At the DFT (r2SCAN) level, LaSi₂ (lanthanum disilicide) (C2/m, monoclinic) shows an ε2 at 3 eV excluding the intraband (Drude) term of 15 and an ε2 at 5 eV excluding the intraband (Drude) term of 9.9.
At the DFT (r2SCAN) level, La₂Ir₂AsPO₂ (P4mm, tetragonal) shows an ε2 at 0.5 eV excluding the intraband (Drude) term of 0.27, an ε2 at 0.75 eV excluding the intraband (Drude) term of 3.4, an ε2 at 1 eV excluding the intraband (Drude) term of 4.1, an ε2 at 1.25 eV excluding the intraband (Drude) term of 6.0, an ε2 at 1.5 eV excluding the intraband (Drude) term of 6.6 and an ε2 at 2 eV excluding the intraband (Drude) term of 4.7.
According to DFT (r2SCAN), L12-ordered Mn₃Ir has an ε2 at 3 eV excluding the intraband (Drude) term of 17 and an ε2 at 5 eV excluding the intraband (Drude) term of 9.5.
According to DFT (r2SCAN), La₂RhGa₂ (C2/m, monoclinic) has an ε2 at 0.5 eV excluding the intraband (Drude) term of 66, an ε2 at 0.75 eV excluding the intraband (Drude) term of 44, an ε2 at 1 eV excluding the intraband (Drude) term of 37, an ε2 at 1.25 eV excluding the intraband (Drude) term of 29, an ε2 at 1.5 eV excluding the intraband (Drude) term of 25 and an ε2 at 2 eV excluding the intraband (Drude) term of 15.